DFT results

r2SCAN predicts that Bi5O2S5 (C2/m, No. 12) has a partial DOS of Bi 6s states at E_F per eV and Bi atom of 0.006, a partial DOS of Bi 6p states at E_F per eV and Bi atom of 0.39, a partial DOS of O 2p states at E_F per eV and O atom of 0.044 and a partial DOS of S 3p states at E_F per eV and S atom of 0.057. r2SCAN predicts that Sc4Ag2In5 (P2/m, No. 10) has a partial DOS of Sc 3d states at E_F per eV and Sc atom of 1.24, a partial DOS of Ag 4d states at E_F per eV and Ag atom of 0.063, a partial DOS of In 5s states at E_F per eV and In atom of 0.035 and a partial DOS of In 5p states at E_F per eV and In atom of 0.34. r2SCAN predicts that Sc3PtAl3Sn2 (P-62m) has a partial DOS of Sc 3d states at E_F per eV and Sc atom of 0.91, a partial DOS of Pt 5d states at E_F per eV and Pt atom of 0.34, a partial DOS of Al 3p states at E_F per eV and Al atom of 0.27, a partial DOS of Sn 5s states at E_F per eV and Sn atom of 0.024 and a partial DOS of Sn 5p states at E_F per eV and Sn atom of 0.16. r2SCAN gives Y3CoNi8 (R-3m, No. 166) a partial DOS of Y 4d states at E_F per eV and Y atom of 0.42, a partial DOS of Co 3d states at E_F per eV and Co atom of 1.02 and a partial DOS of Ni 3d states at E_F per eV and Ni atom of 0.92. r2SCAN predicts that Cr4Mn2Al3C3 (C2/c) has a partial DOS of Cr 3d states at E_F per eV and Cr atom of 0.43, a partial DOS of Mn 3d states at E_F per eV and Mn atom of 0.43, a partial DOS of Al 3p states at E_F per eV and Al atom of 0.12 and a partial DOS of C 2p states at E_F per eV and C atom of 0.079. r2SCAN+rVV10 gives Ta2WTe2Se4 (P3m1) a partial DOS of Ta 5d states at E_F per eV and Ta atom of 0.96, a partial DOS of W 5d states at E_F per eV and W atom of 0.38, a partial DOS of Te 5s states at E_F per eV and Te atom of 0.002, a partial DOS of Te 5p states at E_F per eV and Te atom of 0.053 and a partial DOS of Se 4p states at E_F per eV and Se atom of 0.12. r2SCAN predicts that Y3Au4Ga2 (C2/m, No. 12) has a partial DOS of Y 4d states at E_F per eV and Y atom of 0.66, a partial DOS of Au 5d states at E_F per eV and Au atom of 0.079, a partial DOS of Ga 4s states at E_F per eV and Ga atom of 0.030 and a partial DOS of Ga 4p states at E_F per eV and Ga atom of 0.52. r2SCAN+rVV10 gives Sn2SbSe6 (C2/m, No. 12) a partial DOS of Sn 5s states at E_F per eV and Sn atom of 0.026, a partial DOS of Sn 5p states at E_F per eV and Sn atom of 0.011, a partial DOS of Sb 5s states at E_F per eV and Sb atom of 0.35, a partial DOS of Sb 5p states at E_F per eV and Sb atom of 0.023 and a partial DOS of Se 4p states at E_F per eV and Se atom of 0.21. r2SCAN predicts that ordered Cr2Sn0.5Ge0.5C (P-6m2, No. 187) has a partial DOS of Cr 3d states at E_F per eV and Cr atom of 0.74, a partial DOS of Sn 5s states at E_F per eV and Sn atom of 0.024, a partial DOS of Sn 5p states at E_F per eV and Sn atom of 0.23, a partial DOS of Ge 4s states at E_F per eV and Ge atom of 0.032, a partial DOS of Ge 4p states at E_F per eV and Ge atom of 0.39 and a partial DOS of C 2p states at E_F per eV and C atom of 0.071. r2SCAN+rVV10 predicts that Bi2Cu2ScO4Te2 (I4/mmm, No. 139) has a partial DOS of Te 5p states at E_F per eV and Te atom of 0.54. r2SCAN predicts that La3RuTl (P6_3/m, No. 176) has a partial DOS of La 5d states at E_F per eV and La atom of 0.37, a partial DOS of La 4f states at E_F per eV and La atom of 0.038, a partial DOS of Ru 4d states at E_F per eV and Ru atom of 0.12, a partial DOS of Tl 6s states at E_F per eV and Tl atom of 0.005 and a partial DOS of Tl 6p states at E_F per eV and Tl atom of 0.36. r2SCAN predicts that Zr6CuC4 (Cmcm, No. 63) has a partial DOS of Zr 4d states at E_F per eV and Zr atom of 0.51, a partial DOS of Cu 3d states at E_F per eV and Cu atom of 0.15 and a partial DOS of C 2p states at E_F per eV and C atom of 0.099.